Within hybrid DFT (HSE06), Ge2SeS2 in Cc is found to have a theoretical band-gap energy of 2.20 eV.